First-principles data

a fit to the RPA's screening (on r2SCAN's bands) predicts that rocksalt SrS has an inverse screening length μ of 1.25 Å⁻¹.
r2SCAN+rVV10 gives SrIn2Se4 (space group I422) a total magnetic moment per atom of 0.0 μ_B/atom.
r2SCAN predicts that ZrPdGe (space group P-62m) has a V/N of 17 Å^3/atom.
r2SCAN gives BaC6 (space group No. 194) a V/N of 12 Å^3/atom.
r2SCAN gives Mg4CoNi3Si4 (space group No. 111) a maximum on-site magnetic moment of 1.02 μB, a net magnetization of 0.00 T, an absolute DOS spin polarization at E_F of 0.0 % and an energetic preference for ferromagnetism over the lowest-lying alternative ordering of -9 meV per magnetic atom.
r2SCAN+rVV10 gives Cs3Zn4Sb5O18 (space group No. 5) a computed E_g of 2.6 eV.
r2SCAN gives Cu3VTe4 (space group No. 42) a volumetric mass density of 6.16 g/cm^3, an energy relative to the most stable decomposition products of 70 meV atom⁻¹ and a cohesive energy (E_coh) of 3.41 eV/atom.
PBE gives Pt8B7 (space group No. 8) a shear modulus G of 60 GPa and a Young's modulus of elasticity of 162 GPa.